hexagonal Cr1 Mn1 Rh6 (P-6m2), neutral Cr on the Rh site (site 2 of 2), cell size N_atoms = 24 / r2SCAN / density of electronic states g(E) within roughly 0.4 eV on either side of the Fermi level: 1.157 states/eV per atom / degree of spin polarisation around E_F: 39.65 % / total spin magnetic moment of the cell: 16.79 μB / maximum local spin moment: 3.856 μB